First-principles data

We ran r2SCAN on the Σ83 (735)[11-2] symmetric tilt grain boundary in bcc W (remark: not checked against measurements) and found that its work of separation, W_sep is 5.01 J/m^2.
We ran RPBE on the C11b-MoSi2(110)/B (7.1 nm⁻²)/C11b-MoSi2(110) stack (bottom-up layer sequence, 0° between close-packed rows) (remark: the same calculation in r2SCAN missed its lab check; an idealized interface; a lower structure may exist) and found that its work of separation at the weakest cut is 2.97 J/m^2.
We ran RPBE on (20-27)[1-210] symmetric tilt grain boundary in hcp Ru (remark: not checked against measurements; a lower structure may exist; the work of separation may be too high; may not be converged; the cut leaves faces that lie above the crystal's plain ones) and found that its work of separation, W_sep is 4.41 J/m^2.
When the Σ13 (510)[001] symmetric tilt grain boundary in fluorite NiSi2 is calculated with RPBE (remark: not checked against measurements; a lower structure may exist; the cut leaves faces that lie above the crystal's plain ones), the work of separation, W_sep is 1.89 J/m^2.
When the C40 TaSi2(0001) / 6.7 F atoms per nm² / C40 TaSi2(0001) junction (listed from the bottom up, close-packed rows parallel) is calculated with r2SCAN (remark: this method missed its lab check; an idealized interface; the parted faces rebuild), the work of separation at the weakest cut is 1.32 J/m^2.
When the Σ33(714)[11-2] symmetric tilt GB in fcc Al is calculated with PBEsol (remark: not checked against measurements), the work of separation, W_sep is 1.80 J/m^2.
We ran r2SCAN on the Ru2Al3(110)/Cl/Ru2Al3(110) sandwich (Os2Al3-type Ru2Al3, 8 Cl atoms per nm²) (bottom-up layer sequence, 0° between close-packed rows) (remark: this method missed its lab check; an idealized interface) and found that its work of separation at the weakest cut is 0.26 J/m^2.
We ran r2SCAN on the Σ29 (423)[11-2] symmetric tilt grain boundary in bcc Mo (remark: not checked against measurements) and found that its work of separation, W_sep is 4.52 J/m^2.
When the Σ11 (332)[1-10] symmetric tilt grain boundary in fcc Au is calculated with RPBE (remark: not checked against measurements), the work of separation, W_sep is 0.84 J/m^2.
When CsCl-type NiAl with a Σ3 (441)/(225)[1-10] asymmetric tilt grain boundary is calculated with PBEsol (remark: not checked against measurements; a lower structure may exist; the cut leaves faces that lie above the crystal's plain ones), the work of separation, W_sep is 3.83 J/m^2.
When the symmetric tilt grain boundary on the (334) plane about the [1-10] axis in WSi2 (C11b structure) is calculated with r2SCAN (remark: not checked against measurements), the work of separation, W_sep is 3.17 J/m^2.
When Σ3 [1-10] tilt ATGB in fcc Cu with (55-1) and (117) terminating planes is calculated with RPBE (remark: not checked against measurements), the work of separation, W_sep is 2.19 J/m^2.
We ran r2SCAN on the RuAl(110)/N/RuAl(110) sandwich (CsCl-type RuAl, 3.2 N atoms per nm²) (bottom-up layer sequence, 0° between close-packed rows) (remark: this method missed its lab check; an idealized interface; it has moments that may be an artifact; a lower structure may exist) and found that its work of separation at the weakest cut is 4.20 J/m^2.
We ran r2SCAN on the Σ51 (551)[1-10] symmetric tilt grain boundary in CsCl-type RhAl (remark: not checked against measurements) and found that its work of separation, W_sep is 2.89 J/m^2.
We ran r2SCAN on the (11-27)[1-100] symmetric tilt grain boundary in hcp Re (remark: not checked against measurements; may depend on the cell's size) and found that its work of separation, W_sep is 5.43 J/m^2.
We ran r2SCAN on the symmetric (102)[010] tilt boundary of a β-Sn bicrystal (remark: not checked against measurements; r2SCAN puts another bulk phase lower; a lower structure may exist; may depend on the cell's size) and found that its work of separation, W_sep is 0.69 J/m^2.